DD-PBE0 gives H interstitial in amorphous In-Ga-Zn-O (In:Ga:Zn = 2:1:3) (remark: a learned potential made the glass; not checked against measurements) a site-to-site standard deviation of the minimum single-hop proton migration barrier to another O, q = +1 of 0.20 eV.

harmonic transition-state theory on r2SCAN+rVV10//rev-vdW-DF2 predicts that the reaction HCl* → Cl* + H* on Si-terminated hexagonal MoSi2(10-11) (remark: the same calculation in rev-vdW-DF2 missed its lab check on barriers) has a log10(k1/s⁻¹), forward step, T = 200 °C of 10.3, a log10(k1/s⁻¹), forward step, T = 300 °C of 10.5, a log10(k1/s⁻¹), forward step, T = 400 °C of 10.6, a log₁₀(k_−1/s⁻¹), reverse step, per site with θ = 1 for each reacting adsorbate, T = 300 °C of -3.0 and a log10 of the reactive sticking coefficient at 300 °C of -1.4.

r2SCAN + Boltzmann transport with electron-phonon scattering gives SnP (space group I4mm, No. 107) (remark: this method missed its lab check on Hall coefficients for a constant mean free path; so anisotropic that a polycrystal's value can lie far from the mean) a weak-field ordinary Hall coefficient at 295 K with the magnetic field along the a axis of -2.22 ×10⁻¹⁰ m³/C, a low-field ordinary RH (295 K, H ∥ c) of -2.40 ×10⁻¹⁰ m³/C, a direction-averaged ordinary low-field Hall coefficient RH at 295 K (negative for electrons) of -2.28 ×10⁻¹⁰ m³/C and a lattice-scattering-limited Hall mobility at 295 K based on averages over directions of 27 cm² V⁻¹ s⁻¹.

transition-state theory on r2SCAN+rVV10 gives the reaction Al-O + H2 → Al-H + H-O of one molecule with one Al-O bond in amorphous Al2O3 (at one 1.79 Å bond picked as typical, with the attacked Al bonded to 5 O, and the leaving O to 3 Al at angles of 121° and 129° to the bond) (remark: not checked against measurements; a learned potential made the glass; includes the molecule's move from another atom, where it may react more easily; rough, as the saddle's unstable mode wasn't resolved; the attacked bond doesn't fully break; a higher saddle may lie on the way; no tunnelling or back reaction) a base-10 logarithm of the ZPE-inclusive rate prefactor in s⁻¹ at 25 °C of 12.4, a base-10 logarithm of the ZPE-inclusive rate prefactor in s⁻¹ at 400 °C of 12.6 and a base-10 logarithm of the ZPE-inclusive rate prefactor in s⁻¹ at 900 °C of 12.6.